Calculations on a 3-atom Mn cluster on bare Si(100), with buckled dimers (p(2×2)) (lowest form found, unreacted with the surface) with r2SCAN+rVV10 (remark: this method missed its lab check; an atom lies within the surface; the flat form isn't level) yield a per-atom atomisation energy of the adsorbed cluster into gas-phase atoms, leaving the clean slab of 3.14 eV.

Calculations on a 2-atom Sn cluster on bare wurtzite ZnO(10-10) (lowest form found, unreacted with the surface) with rev-vdW-DF2 (remark: the same calculation in r2SCAN+rVV10 missed its lab check; the program warned about an electronic state) yield a per-atom atomisation energy of the adsorbed cluster into gas-phase atoms, leaving the clean slab of 2.92 eV.

With PBEsol, we obtain for a 4-atom Nb cluster on bare TiN(111), ending in Ti (lowest form found, unreacted with the surface) (remark: the same calculation in r2SCAN+rVV10 missed its lab check; includes a change of the slab's own moment; the program warned about an electronic state; the slab's magnetism may be an artefact) a per-atom atomisation energy of the adsorbed cluster into gas-phase atoms, leaving the clean slab of 6.93 eV.

With PBEsol, we obtain for Mn2 supported on trimethylsilylated α-cristobalite SiO<sub>2</sub>(101) with OSiMe3 and OH surface densities of 2.4 and 2.4 nm⁻², respectively (lowest-energy structure found, unreacted with the surface) (remark: the same calculation in r2SCAN+rVV10 missed its lab check; may include a change of the surface itself; an atom lies within the surface; rests on an intact structure that is metastable against reacting with the surface) a per-atom atomisation energy of the adsorbed cluster into gas-phase atoms, leaving the clean slab of 0.74 eV.

With r2SCAN+rVV10, we obtain for an adsorbed Sb4 cluster on the basal plane of monolayer 1T-PtSe<sub>2</sub> (lowest-energy structure found, unreacted with the surface) (remark: this method missed its lab check) a per-atom atomisation energy of the adsorbed cluster into gas-phase atoms, leaving the clean slab of 2.42 eV and an energy cost of dividing into two surface-bound clusters with 2 and 2 atoms of 2.96 eV.

Calculations on Sn_3/TaC(100) (clean surface) (lowest-energy structure found, unreacted with the surface) with PBEsol (remark: the same calculation in r2SCAN+rVV10 missed its lab check; the program warned about an electronic state) yield a per-atom atomisation energy of the adsorbed cluster into gas-phase atoms, leaving the clean slab of 3.87 eV.

With rev-vdW-DF2, we obtain for Nb_6 on clean Ge(100)-p(2×2) with buckled dimers (lowest-energy structure found, unreacted with the surface) (remark: the same calculation in r2SCAN+rVV10 missed its lab check; may include a change of the surface itself; an atom lies within the surface; a larger cell may hold a lower, longer shape; rests on an intact structure that is metastable against reacting with the surface; the program warned about an electronic state) a per-atom atomisation energy of the adsorbed cluster into gas-phase atoms, leaving the clean slab of 6.42 eV.

Calculations on a 5-atom Nb cluster on bare TiC(100) (lowest form found, unreacted with the surface) with PBEsol (remark: the same calculation in r2SCAN+rVV10 missed its lab check; the program warned about an electronic state) yield a per-atom atomisation energy of the adsorbed cluster into gas-phase atoms, leaving the clean slab of 6.49 eV.

Calculations on Au_6 cluster on β-Si<sub>3</sub>N<sub>4</sub>(10-10) with 4.5 NH<sub>2</sub> and 4.5 NH groups per nm² (lowest-energy structure found, unreacted with the surface) with HSE06+D3(BJ)//r2SCAN+rVV10 (remark: the same calculation in r2SCAN+rVV10 missed its lab check) yield a per-atom atomisation energy of the adsorbed cluster into gas-phase atoms, leaving the clean slab of 2.54 eV and an energy cost of dividing into two surface-bound clusters with 4 and 2 atoms of 0.25 eV.

With PBEsol, we obtain for Pt_5/RuO<sub>2</sub>(110) (clean surface) (lowest-energy structure found, unreacted with the surface) (remark: the same calculation in r2SCAN+rVV10 missed its lab check; the program warned about an electronic state; the slab's magnetism may be an artefact) a per-atom atomisation energy of the adsorbed cluster into gas-phase atoms, leaving the clean slab of 5.15 eV.